rock-salt ZnO (Fm-3m) (+1% biaxial strain in the (111) plane) was studied in PW91, where its calculated band gap equals 0.69 eV. Experiment gives unstrained ZnO (P63mc) a band gap of 3.4 eV (0 K).
Li2VSe2 (#115) (AFM, alternating (110) planes) was studied in LAK, where its total magnetic moment per atom equals 0.00 μB/atom.
Within MACE-MPA-0 (machine-learned potential), β-NaFeO2-type LiInS2 is found to have a lowest optical phonon frequency at Γ (imaginary shown as negative) of 55.44 1/cm.
A two-dimensional (2D) nanosheet of TaS2 (both in-plane lattice constants changed by -0.75%) was studied in PBE, where its near-Fermi-level density of states (DOS, window half-width ≈ 0.2 eV) equals 0.726 states/eV per atom, its ΔE vs. the undeformed cell equals 1.734 meV atom⁻¹ and its average in-plane stress σ2D (+ tensile, − compressive) equals -1.245 N/m.
Within PET-MAD-S 1.6 (machine-learned potential), Na2Be2AsSb (P-6m2) is found to have an arithmetic mean of the Voigt and Reuss shear moduli of 29.14 GPa, a modulus of elasticity (Hill average) of 69.70 GPa, an elastic stiffness constant C11 of 134.6 GPa, an elastic stiffness constant C12 of 33.10 GPa, an elastic stiffness constant C13 of 6.82 GPa and an elastic stiffness constant C33 of 42.78 GPa.
Within PBEsol, NbSi2C2Sn (Imm2) (at 3 GPa) is found to have a near-Fermi-level density of states (DOS, window half-width ≈ 0.2 eV) of 0.453 states/eV per atom.
LiBiO3 (#167) (keeping the LiNbO3 lattice) was studied in HSE06@PBE, where its calculated band gap equals 2.48 eV. In the lab, unstrained LiBiO3 (Pccn) shows a band gap of 1.63 eV.
ScBP2 (#164) (under uniaxial strain of +1.5% in the [0001] direction, other dimensions fixed) was studied in PBE+D3(BJ), where its mean NN distance equals 2.177 Å, its distance from scandium to the closest atom in its first coordination shell equals 2.613 Å and its distance from Sc to its farthest first-shell neighbor equals 2.760 Å.
CoFePt2Ni4 (#47) was studied in LDA, where its formation energy from the elements equals -0.07 eV atom⁻¹.
Ga4TeSe2S (P3m1) was studied in LDA, where its volume per atom equals 24.3 Å³/atom.
Li4Zr2SiGeO10 (#115) was studied in MACE-MPA-0 (machine-learned potential), where its lowest optical phonon frequency at Γ (imaginary shown as negative) equals -176.6 1/cm.
Within PBE+U, Li4V5Cr3O16 (#8) is found to have a maximum site-projected spin moment of 2.940 Bohr magnetons.